Calculated properties

[r²SCAN] NaRhO2 (Fd-3m): electronic contribution to the dielectric constant from r2SCAN = 5.96
[r²SCAN] AlHPbSr (P3m1): electronic contribution to the dielectric constant from r2SCAN = 14.15
[r²SCAN] CoPS (Pca21): electronic contribution to the dielectric constant from r2SCAN = 16.63
[r²SCAN] Br₈CdSr₃ (R3̄m): electronic contribution to the dielectric constant from r2SCAN = 3.14
[r²SCAN] B₂F₇Na (C2): electronic contribution to the dielectric constant from r2SCAN = 1.64
[r²SCAN] CaCl2 (P-3m1): electronic contribution to the dielectric constant from r2SCAN = 2.68
[r²SCAN] BiCl₂CuS (Cmcm): electronic contribution to the dielectric constant from r2SCAN = 7.73
[r²SCAN] Cs2TlScF6 (I4/m): electronic contribution to the dielectric constant from r2SCAN = 2.53
[r²SCAN] Cs₂O₉Te₃Ti (P6₃/m): electronic contribution to the dielectric constant from r2SCAN = 3.41
[r²SCAN] AuBa₂BrO₂ (R3̄m): electronic contribution to the dielectric constant from r2SCAN = 3.64
[r²SCAN] Li(NH3)Cl (P21): electronic contribution to the dielectric constant from r2SCAN = 2.34
[r²SCAN] barium borate (BaB₂O₄) (P2₁2₁2₁): electronic contribution to the dielectric constant from r2SCAN = 2.97
[r²SCAN] ordered Na₀.₂Li₀.₈F (I4/mmm): electronic contribution to the dielectric constant from r2SCAN = 1.94
[r²SCAN] NaLa2(CO3)3F (P-6m2): electronic contribution to the dielectric constant from r2SCAN = 2.98
[r²SCAN] La₄O₄Se₃ (Amm2): electronic contribution to the dielectric constant from r2SCAN = 7.14
[r²SCAN] Mg₄S₅Sr (R3̄m): electronic contribution to the dielectric constant from r2SCAN = 4.89
[r²SCAN] Br₅CsSr₂ (I4/mcm): electronic contribution to the dielectric constant from r2SCAN = 3.13
[r²SCAN] LuMgScSe₄ (Imma): electronic contribution to the dielectric constant from r2SCAN = 6.13
[r²SCAN] BeF₇ScSr (P2₁/m): electronic contribution to the dielectric constant from r2SCAN = 1.93
[r²SCAN] aluminium azide (Al(N₃)₃) (R3̄): electronic contribution to the dielectric constant from r2SCAN = 2.19
[r²SCAN] MgZnSi2O6 (C2/c): electronic contribution to the dielectric constant from r2SCAN = 2.87
[r²SCAN] O₁₀Si₃Ti₂ (Fdd2): electronic contribution to the dielectric constant from r2SCAN = 3.41
[r²SCAN] tantalum dioxide chloride (TaO₂Cl) (Cmcm): electronic contribution to the dielectric constant from r2SCAN = 4.72
[r²SCAN] BeK₂O₈S₂ (C2): electronic contribution to the dielectric constant from r2SCAN = 2.18